Computed values

Ba1 P1 Te3 (#14), neutral Ba vacancy defect (Vac$_{Ba}$), Ba-rich regime by r2SCAN+rVV10 -> formation enthalpy 6.63 eV
double perovskite Ba$_2$NiMoO$_6$, neutral Ni vacancy defect (Vac$_{Ni}$), Ni-rich regime by r2SCAN+U -> formation enthalpy 4.40 eV
Er1 Pd2 Si1 (#62), neutral Er vacancy defect (Vac$_{Er}$), Er-rich regime by DFT (r2SCAN) -> formation enthalpy 3.59 eV
Co5 Y8 (#14), neutral Co vacancy defect (Vac$_{Co}$), 4e site (0.34, 0.03, 0.22), under Co-rich conditions by DFT (r2SCAN) -> formation enthalpy 0.50 eV
Y$_2$Ru$_2$O$_7$ pyrochlore, neutral Y vacancy defect (Vac$_{Y}$), Y-rich regime by DFT (r2SCAN) -> formation enthalpy 9.20 eV
Ge6 Mn6 Y1 (#191), neutral Y vacancy defect (Vac$_{Y}$), Y-rich regime by DFT (r2SCAN) -> formation enthalpy 3.51 eV
Al1 Pd1 Rh1 Zn1 (#99), neutral Pd vacancy defect (Vac$_{Pd}$), Pd-rich regime by DFT (r2SCAN) -> formation enthalpy 1.60 eV
Nb$_2$CAs MAX phase, neutral Nb vacancy defect (Vac$_{Nb}$), Nb-rich regime by DFT (r2SCAN) -> formation enthalpy 3.15 eV
MgSiAsP (Cc), neutral Mg vacancy, Mg-rich by DFT (r2SCAN) -> formation enthalpy 3.95 eV
C1 Cd1 N2 (#166), neutral C vacancy defect (Vac$_{C}$), C-rich regime by DFT (r2SCAN) -> formation enthalpy 2.98 eV
ordered Ga$_{0.75}$Al$_{0.25}$Sb (#215), neutral Al vacancy defect (Vac$_{Al}$), Al-rich regime by r2SCAN+rVV10 -> formation enthalpy 2.37 eV
Mo1 O4 Sn1 (#109), neutral Sn vacancy defect (Vac$_{Sn}$), Sn-rich regime by DFT (r2SCAN) -> formation enthalpy 2.37 eV